First-principles data

Within rVV10, a two-dimensional structure of SnZrTe4 (#10) (1L) is found to have a formation energy per atom of -0.3 eV/atom.